Computed values

With LDA, we obtain for a neutral indium antisite on the phosphorus site (site 2 of 2) in In$_{3}$P$_{2}$As in P3m1, trigonal (24-site supercell) an average outward movement of the atoms coordinating the defect site of 0.167 Å and a maximum host-atom displacement of 0.174 Å. Calculations on Sc$_{3}$In$_{2}$N$_{5}$ in C2/m, monoclinic with PBE yield a calculated maximum gap around the Fermi energy of 1.412 eV and a calculated HOMO-LUMO energy gap ΔE$_{HL}$ of 1.412 eV. With PBE0@PBE, we obtain for Ga$_{3}$PAs$_{2}$(11$\bar{2}$0) in P3m1, trigonal (t$_{film}$ = 7.9 Å) an E$_{vac}$ − E$_{CBM}$ of 3.48 eV. Calculations on MgCdTe$_{2}$(11$\bar{2}$0) in R3m, rhombohedral (t$_{film}$ = 4.6 Å) with PBE+D4 yield an ionization potential of 5.62 eV. Calculations on the (010) surface of YSc2In2N5 in Immm (9.3 Å film) with PBEsol yield an E$_{vac}$ − E$_{CBM}$ of 2.55 eV. Calculations on Si$_{3}$Ge$_{3}$N$_{8}$ in C2, monoclinic with PET-OMat-S (machine-learned potential) yield a K$_{0}$ of 216 GPa. Calculations on a thin (110)-oriented layer of InSb (ca. 9 Å thick, outermost antimony exchanged for arsenic) with HSE06 yield an ionization potential of 5.10 eV. With vdW-DF-cx, we obtain for fcc Ti(111) (t$_{film}$ = 9.5 Å) (remark: doubtful: it includes the strain energy of another functional's geometry) a γ$_{surf}$ of 2.10 J/m2. Experiment gives Ti (phase not stated) a mean surface energy of 1.7 J/m² (high temperature, printed temperature unit doubtful).